Computed values

r2SCAN+rVV10 run on aniline adsorbed on fluorinated rutile TiO2(110), with 5.2 terminal F and 5.2 bridging F per nm², coverage 0.87 per nm², intact (remark: the gap nearly closes, so it's sensitive to the cell and method; the surface is metastable, as it has a lower form) finished: net atoms-in-molecules (Bader) charge on the adsorbate = 0.67 e, adsorbate-induced shift of the vacuum level = -1.61 eV, magnitude of the net Hirshfeld spin moment on the adsorbate = 0.66 μB